Calculated properties

| Compound | Space group | Case | Functional | Remark | Result |
|---|---|---|---|---|---|
| Sr3Al2O6 | I4/mmm, tetragonal | holes | r2SCAN + SOC | - | thermopower at room temperature for a doping level of 1e+18 cm⁻³ 555 uV/K; thermopower at room temperature for a doping level of 1e+19 cm⁻³ 357 uV/K; thermopower at room temperature for a doping level of 1e+20 cm⁻³ 166 uV/K; thermopower at room temperature for a doping level of 1e+21 cm⁻³ 49 uV/K |
| Sr3Cr(BO3)3 | R-3, rhombohedral | - | r2SCAN+U and HSE06 | - | clamped-ion dielectric permittivity ε(∞) 3.17; ionic contribution to the dielectric constant 6.39; index of refraction (n) 1.78; birefringence magnitude 0.049; sub-gap reflectivity R 0.079; α_e 18.7 Å³ per formula unit |
| LiCu2SbS4 | I-42m | - | r²SCAN | - | root-mean-square displacement of Li along one axis at 298 K 0.144 angstrom; root-mean-square displacement of Cu along one axis at 298 K 0.135 angstrom; root-mean-square displacement of Sb along one axis at 298 K 0.096 angstrom; root-mean-square displacement of S along one axis at 298 K 0.109 angstrom |
| As2Te2Se | R-3m, rhombohedral | conduction electrons | r2SCAN + SOC | The undoped crystal's own electrons and holes change the coefficient by 10 μV/K or more up to 10¹⁸ per cm³ at 600 K and up to 10¹⁹ at 900 K, and the second set's often at heavier doping and lower temperature too. Those values hang on the gap, and on giving electrons and holes the same relaxation time. r2SCAN usually makes a gap too narrow. HSE06 gives these bands a gap of 0.62 eV | largest ratio of power factor to scattering time at room temperature 20 ×10¹⁰ W/(m K² s); largest ratio of power factor to scattering time at 600 K 72 ×10¹⁰ W/(m K² s); largest ratio of power factor to scattering time at 900 K 130 ×10¹⁰ W/(m K² s) |
| MgFeRhO4 | P4122, tetragonal | calculated at 600 K | r2SCAN+U | - | frequency ω at which the normalized cumulative κ_L reaches 50% 72 cm-1; frequency ω at which the normalized cumulative κ_L reaches 90% 141 cm-1 |
| WMoSe3S | P-6m2, hexagonal | - | HSE06 + SOC | - | intrinsic Seebeck coefficient along the a axis at 600 K -194 uV/K; intrinsic Seebeck coefficient along the a axis at 900 K -159 uV/K |
| CdInSbTe | R3m | at 300 K | r2SCAN+rVV10 | - | median heat-carrier MFP 110 nm; median group speed of heat-conducting phonon modes 1.7 km/s; thermal-conductivity-weighted median phonon lifetime 55 ps |
| ZnCrIrO6 | P42nm, tetragonal | - | r²SCAN | - | lattice vibrational free energy at 50 K 70 meV atom⁻¹; lattice vibrational free energy at 100 K 69 meV atom⁻¹; lattice vibrational free energy at 200 K 61 meV atom⁻¹; lattice vibrational free energy at 298 K 47 meV atom⁻¹; lattice vibrational free energy at 600 K -32 meV atom⁻¹; lattice vibrational free energy at 1000 K -192 meV atom⁻¹ |